G0W0@r2SCAN (with r2SCAN's spin-orbit coupling added) gives tetragonal Ga₂MgN₄Si (I4̄2m, tetragonal) a calculated least direct gap by G0W0 with spin-orbit coupling of 4.82 eV and a calculated excess of the least direct gap over the band gap by G0W0 with spin-orbit coupling of 0.19 eV.
G0W0@r2SCAN (with r2SCAN's spin-orbit coupling added) gives orthorhombic lanthanum oxide nitrate (LaO(NO₃)) (Pmmn, orthorhombic) a calculated least direct gap by G0W0 with spin-orbit coupling of 5.45 eV and a calculated excess of the least direct gap over the band gap by G0W0 with spin-orbit coupling of 0.00 eV.